Calculated properties

| Formula | Symmetry | Method | Mean electronic relative permittivity |
|---|---|---|---|
| ordered Hf0.25Zr0.25Ti0.5O2 | P-4m2, #115 | DFT-PBE | 6.735 |